Computed values

When V_O + 2 N (replacing 2 O beside the vacancy) near the a-InGaZnO<sub>4</sub>/a-SiO<sub>2</sub> interface (model no. 2) (z = 0.5 Å into amorphous InGaZnO<sub>4</sub>, with z = 0 at interface 2) is calculated with r2SCAN meta-GGA (remark: one site in one model; shallow levels aren't counted; the defect moves or rebonds away from this site; includes a wider rearrangement of the stack), the stable charge with the Fermi level at the VBM of amorphous InGaZnO4 is 4 e and the stable charge with the Fermi level at the CBM of amorphous InGaZnO4 is 0.00 e.